At the DFT-LDA level, a neutral vacancy on the Y sublattice (site 1 of 3) in Y<sub>5</sub>ZrSb<sub>6</sub> (space group C2/m, No. 12) (36-atom simulation cell) shows a N(E) within ~0.4 eV of E<sub>F</sub> of 0.259 states/eV per atom.

At the r2SCAN+D3(BJ) level, a neutral Ti-on-Si antisite in TiSiO4 (space group F-43m) (24-atom cell, from the pure elements) shows an energy of formation of -0.04 eV.

At the HSE06 hybrid DFT level, YCuO<sub>3</sub>(100) surface (space group Pnma, No. 62) (9.3 Å thick film) shows a calculated min. direct gap of 1.781 eV.

According to optB88-vdW, β-Ti<sub>3</sub>Au (space group Pm-3n, No. 223) has a N(E) within ~0.4 eV of E<sub>F</sub> of 1.115 states/eV per atom.

According to MACE-MPA-0 (machine-learned potential), Zr<sub>2</sub>V<sub>3</sub>Pt (space group P6<sub>3</sub>/mmc, No. 194) has a V/N of 17.0 Å^3/atom.

According to r2SCAN meta-GGA, a neutral B-on-Sb antisite in B4PAs2Sb (space group R3m) (32-atom cell, from the pure elements) has an energy of formation of 1.01 eV.

According to DFT (PBEsol), W3MoSi2C6 (space group P3m1) has a N(E) within ~0.4 eV of E<sub>F</sub> of 0.484 states/eV per atom.

At the DFT (PBEsol) level, a neutral vacancy on the Zn sublattice in BeZnSe<sub>2</sub> (space group P-4m2, No. 115) (32-atom simulation cell) (remark: doubtful: the moment doesn't fit the electron count, so bands are partly filled on this k-mesh) shows a net spin magnetization integrated over the cell of 0.951 μ_B and a maximum atom-resolved spin moment of 0.099 μ_B.

At the PET-OMAD-S (machine-learned potential) level, Rh<sub>5</sub>Cu (space group C2/m, No. 12) shows a V/N of 13.2 Å^3/atom.

At the SOGGA level, Mg3Rh2NiIn3 (space group P-62m) shows a N(E) within ~0.4 eV of E<sub>F</sub> of 0.465 states/eV per atom.

At the HSE06 hybrid DFT level, a Pt substitutional on Si (site 4 of 5) in 15R-silicon carbide (1 out of 35) shows a calculated largest gap near E<sub>F</sub> of 0.900 eV, a calculated gap between the highest occupied and lowest unoccupied levels of 0.664 eV, a net spin magnetization integrated over the cell of 2 μ_B and a maximum atom-resolved spin moment of 0.650 μ_B. As measured, undoped SiC (15R, R3m) has a band gap of 2.9 eV (indirect).

At the OFR2 level, a neutral Cu-on-Sc antisite defect in ScNi<sub>4</sub>Cu (space group F-43m, No. 216) (24-atom simulation cell) shows a N(E) within ~0.4 eV of E<sub>F</sub> of 0.963 states/eV per atom.

According to r2SCAN meta-GGA, an Ir substitutional on Pt (4-fold site) in Y<sub>2</sub>Pt<sub>3</sub>CuGe<sub>4</sub> (space group C222, No. 21) (1 out of 9) has an energy of substitution of 0.57 eV.

According to HISS, the (100) surface of Ir2CuO6 (space group P42/mnm) (8.9 Å film) has a work function of 7.63 eV.

According to MACE-MPA-0 (machine-learned potential), a neutral Co-on-Hf antisite defect (next to 12 Co, 3 Cu and 1 Hf) in Hf<sub>3</sub>Co<sub>8</sub>Cu (space group R3m, No. 160) (36-atom supercell, referenced to the pure elements) has an energy of formation of 2.21 eV.

At the LAK level, a neutral vacancy on the Cu sublattice in NiCuAl<sub>4</sub> (space group P-3m1, No. 164) (24-atom supercell, referenced to the pure elements) (remark: doubtful: it includes the strain energy of another functional's geometry) shows an energy of formation of 1.02 eV.

At the r2SCAN meta-GGA level, Ru2CoAl3 (space group P-3m1) shows a N(E) within ~0.4 eV of E<sub>F</sub> of 0.667 states/eV per atom.

At the r2SCAN meta-GGA level, a film, in (110) orientation, of RuPtP (thickness of about 8 Å, with substitution of the outermost Pt by Ni) shows a work function of 4.66 eV.

At the sX-LDA level, Rb<sub>2</sub>PdBr<sub>4</sub>Cl<sub>2</sub>(101) surface (space group I4/mmm, No. 139) (5.9 Å thick film) shows a valence band maximum below the vacuum level of 7.03 eV.

At the DFT (PBEsol) level, Mn substituting for Ti in tetragonal PbTiO3 (space group P4mm) (1 in 8) shows a calculated largest gap near E<sub>F</sub> of 1.297 eV and a calculated gap between the highest occupied and lowest unoccupied levels of 1.297 eV.

At the r2SCAN meta-GGA level, Ta<sub>2</sub>Mo<sub>5</sub>(10-11) surface (space group R-3m, No. 166) (7.6 Å thick film) shows a work function of 3.97 eV.

According to N12, Pt<sub>3</sub>Ir<sub>2</sub>Al (space group Cmmm, No. 65) has a V/N of 14.5 Å^3/atom.

According to rVV10, a nanosheet of InSbSe (space group Pm, No. 6) (1L nanosheet) has a calculated band gap of 1.21 eV.

According to HISS, Ir<sub>4</sub>CuGa<sub>3</sub>(100) surface (space group I4/mmm, No. 139) (6.4 Å thick film) has a calculated band gap of 0.00 eV.

According to DFT-LDA, BaSr<sub>2</sub>FeO<sub>5</sub>(010) surface (space group Immm, No. 71) (11.7 Å thick film) has a N(E) within ~0.2 eV of E<sub>F</sub> of 0.180 states/eV per atom, a spin polarization near the Fermi level of -49.21 % and a maximum atom-resolved spin moment of 3.553 μ_B.

At the r2SCAN+D3(BJ)-ATM level, orthorhombic BaH<sub>4</sub>P<sub>2</sub>O<sub>8</sub> shows a calculated largest gap near E<sub>F</sub> of 6.462 eV and a calculated gap between the highest occupied and lowest unoccupied levels of 6.462 eV.

At the DFT-LDA level, Mn3Fe8Si5 (space group Pm-3m) shows a magnetization M of 0.56 μB/atom.

According to HSE06 hybrid DFT, YMnPdSi<sub>2</sub>(100) surface (space group I-4m2, No. 119) (8.0 Å thick film) has a work function of 4.25 eV.

According to HSE06 hybrid DFT, Ba<sub>2</sub>SrFeO<sub>6</sub>(100) surface (space group I4/m, No. 87) (5.9 Å thick film) (remark: doubtful: it includes the strain energy of another functional's geometry) has a surface formation energy of 0.85 J m⁻².

At the SCAN+rVV10 level, Mg<sub>2</sub>ZrTi(110) surface (space group P4mm, No. 99) (10.5 Å thick film) shows a work function of 3.61 eV.

At the vdW-DF-cx level, BaIrO<sub>5</sub> (space group P-1, No. 2) shows a N(E) within ~0.4 eV of E<sub>F</sub> of 0.588 states/eV per atom.

At the SevenNet-l3i5 (machine-learned potential) level, a neutral vacancy on the Zn sublattice in Mg<sub>3</sub>ZnGa<sub>4</sub> (space group P-1, No. 2) (32-atom supercell, referenced to the pure elements) shows an energy of formation of 0.32 eV.